1. monoclinic ordered Si₀.₅Ge₀.₅ [P2₁/m, No. 11], under biaxial strain of +1% in the (001) plane: r2SCAN (remark: doubtful) average electron effective mass 0.26 m_0
2. Fe6TeSe5 [R3], at 8 GPa: PBE maximum site-projected spin moment 2.465 μ_B
3. monoclinic ordered Mg₀.₅Zn₀.₅O [Cm, No. 8], +3% axial strain in the [010] direction: PBE harmonic average of the effective mass of holes over crystal directions 1.019 m_0, energy relative to the unstrained structure 3.765 meV per atom, uniaxial tensile stress (negative in compression) 3.285 GPa
4. orthorhombic TaAl₃O₇ [C222₁, No. 20]: MACE-MPA-0 (machine-learned potential) (remark: without LO-TO splitting) ω_max(Γ) 972 cm⁻¹